{"formula": "V₂Co₃Al", "sg": "P4/mmm, No. 123", "xc": "PBEsol", "softest optical mode frequency at q = 0 (negative if unstable) [1/cm]": 137.9}
{"formula": "YMn₂Pb₂", "sg": "I4/mmm, No. 139", "xc": "PBEsol", "remark": "not the ground state", "softest optical mode frequency at q = 0 (negative if unstable) [1/cm]": 46.87}
{"formula": "CuHgTlTe₃", "sg": "Cm, No. 8", "xc": "r²SCAN", "softest optical mode frequency at q = 0 (negative if unstable) [1/cm]": 25.04, "direction-averaged lattice contribution to the thermal conductivity at 300 K [W/mK]": 1.698, "isotropic average of the lattice thermal conductivity tensor at 300 K in the absence of isotopic disorder [W/mK]": 1.703}
{"formula": "Ag₅Al", "sg": "P4/mmm, No. 123", "case": "-1.5% uniaxial strain parallel to [100]", "xc": "r²SCAN", "softest optical mode frequency at q = 0 (negative if unstable) [1/cm]": 54.71}
{"formula": "MgBiSbF₈", "sg": "Cm, No. 8", "xc": "rVV10", "softest optical mode frequency at q = 0 (negative if unstable) [1/cm]": 81.65}
{"formula": "ZB InP", "case": "(110) plane strained biaxially by +2%, remaining dimensions unchanged", "xc": "HSE06", "softest optical mode frequency at q = 0 (negative if unstable) [1/cm]": 281.6}
{"formula": "Pd₄Se", "sg": "P4̄2₁c, No. 114", "case": "+1.2% uniaxial strain parallel to [001]", "xc": "r²SCAN", "softest optical mode frequency at q = 0 (negative if unstable) [1/cm]": 65.36}
{"formula": "orthorhombic CsPbBr3", "sg": "Pnma", "case": "+1.2% uniaxial strain along [100]", "xc": "r²SCAN", "softest optical mode frequency at q = 0 (negative if unstable) [1/cm]": 18.98, "average electronic part of the relative permittivity": 3.620, "long-wavelength refractive index n∞ averaged over polarisation directions": 1.903}
{"formula": "α-Mg₂C₃", "case": "-2.4% (001) biaxial strain", "xc": "LDA", "softest optical mode frequency at q = 0 (negative if unstable) [1/cm]": 100.1, "average electronic part of the relative permittivity": 5.649, "long-wavelength refractive index n∞ averaged over polarisation directions": 2.377}
{"formula": "Sc₂SbSe", "sg": "R3̄m, No. 166", "xc": "LDA", "softest optical mode frequency at q = 0 (negative if unstable) [1/cm]": 149.9}
{"formula": "SnGe", "sg": "P3̄m1, No. 164", "xc": "HSE06", "softest optical mode frequency at q = 0 (negative if unstable) [1/cm]": 40.87}
{"formula": "BaBiSe₃", "sg": "Imma, No. 74", "xc": "HSE06", "softest optical mode frequency at q = 0 (negative if unstable) [1/cm]": -80.04}
{"formula": "InSnS₃", "sg": "P3̄1m, No. 162", "xc": "r2SCAN+D3(BJ)", "softest optical mode frequency at q = 0 (negative if unstable) [1/cm]": 56.04}
{"formula": "B2 NiAl", "case": "shear strain of +3% between the [110] and [001] directions", "xc": "EAM (force field)", "softest optical mode frequency at q = 0 (negative if unstable) [1/cm]": 306.0}
{"formula": "Au₅Sn", "sg": "R32, No. 155", "case": "+0.75% uniaxial strain parallel to [0001]", "xc": "PBEsol", "softest optical mode frequency at q = 0 (negative if unstable) [1/cm]": 39.84}
{"formula": "LaC₃O₆H₃", "sg": "R3m, No. 160", "case": "with the lattice vectors of LuC₃O₆H₃", "xc": "PBEsol", "softest optical mode frequency at q = 0 (negative if unstable) [1/cm]": -83.42, "average electronic part of the relative permittivity": 3.344, "long-wavelength refractive index n∞ averaged over polarisation directions": 1.829, "linear birefringence (e-ray index minus o-ray index)": -0.004}
{"formula": "In₂GaAlN₄", "sg": "I4̄, No. 82", "xc": "PBEsol", "softest optical mode frequency at q = 0 (negative if unstable) [1/cm]": 142.0, "direction-averaged lattice contribution to the thermal conductivity at 300 K [W/mK]": 52.67, "κph(300 K) perpendicular to the c axis [W/mK]": 53.66, "phonon thermal conductivity along the c-axis at 300 K [W/mK]": 50.67, "isotropic average of the lattice thermal conductivity tensor at 300 K in the absence of isotopic disorder [W/mK]": 53.38}
{"formula": "HfRuIrAl", "sg": "F4̄3m, No. 216", "case": "+2% [111] uniaxial strain, lateral dimensions fixed", "xc": "PBEsol", "softest optical mode frequency at q = 0 (negative if unstable) [1/cm]": 161.8}
{"formula": "Bi₃SbS₄Br₄", "sg": "P1, No. 1", "case": "+2.4% (100) biaxial strain", "xc": "HSE06+D3(BJ)", "softest optical mode frequency at q = 0 (negative if unstable) [1/cm]": 34.05}
{"formula": "SrCuSi", "sg": "P6₃/mmc, No. 194", "xc": "HSE06", "softest optical mode frequency at q = 0 (negative if unstable) [1/cm]": 82.59}
{"formula": "Hf₃ZrCN₃", "sg": "Pm3̄m, No. 221", "xc": "PET-OMat-S (machine-learned potential)", "softest optical mode frequency at q = 0 (negative if unstable) [1/cm]": 146.9}
{"formula": "Rb₂BeO₂", "sg": "I4/mmm, No. 139", "xc": "MACE-MPA-0 (machine-learned potential)", "softest optical mode frequency at q = 0 (negative if unstable) [1/cm]": 58.35}
{"formula": "Hf₂SnSe₆", "sg": "P3̄m1, No. 164", "case": "(0001) plane strained biaxially by +1.5%, remaining dimensions unchanged", "xc": "PET-MAD-S 1.6+D3(BJ) (machine-learned potential)", "softest optical mode frequency at q = 0 (negative if unstable) [1/cm]": 16.86}
{"formula": "InGa₂Al₃Sb₆", "sg": "P3m1, No. 156", "case": "at a pressure of 3 GPa", "xc": "HSE06", "softest optical mode frequency at q = 0 (negative if unstable) [1/cm]": 29.12}